Calculated properties

| Crystal | System | Method | Remark | Defect-induced In 3d BE shift in the initial-state approximation (one atom, 3.2 Å from the defect center) [eV] | Defect-induced Zn 2p BE shift in the initial-state approximation (one atom, 3.3 Å from the defect center) [eV] | Defect-induced Ga 2p BE shift in the initial-state approximation (one atom, 3.3 Å from the defect center) [eV] | Defect-induced O 1s BE shift in the initial-state approximation (one atom, 3.4 Å from the defect center) [eV] | Defect-induced Ga 2p BE shift in the initial-state approximation (one atom, 3.4 Å from the defect center) [eV] | Defect-induced Hf 4f BE shift in the initial-state approximation (one atom, 3.5 Å from the defect center) [eV] |
|---|---|---|---|---|---|---|---|---|---|
| all-amorphous HfO₂-on-InGa₃Zn₂O₈ stack | Ga vacancy with added 3 H (charge 0; 2.5 Å into the amorphous InGa3Zn2O8 from the interface; nearest its centre are H at 1.0 Å, O at 1.2 Å and H at 1.4 Å) in a stack | PBEsol on HSE06 geometries | atoms' shifts narrowly missed their lab check; one small model of the interface | -0.06 | 0.05 | -0.30 | 0.51 | 0.32 | 0.03 |